double perovskite Sr2AlTaO6 in Fm-3m by r2SCAN meta-GGA → electronic permittivity behind the polarons 4.02, static permittivity behind the polarons 23.3, mean energy of the longitudinal polar phonons 75 meV
V2O5 in P4/n by r2SCAN meta-GGA → electronic permittivity behind the polarons 5.37, static permittivity behind the polarons 31.5, mean energy of the longitudinal polar phonons 82 meV
Nb4HfBa3O15 in P4bm, No. 100 by r2SCAN meta-GGA → electronic permittivity behind the polarons 4.93, mean energy of the longitudinal polar phonons 63 meV
TaSnGaO6 in P42nm, No. 102 by r2SCAN meta-GGA → electronic permittivity behind the polarons 4.51, static permittivity behind the polarons 20.4, mean energy of the longitudinal polar phonons 81 meV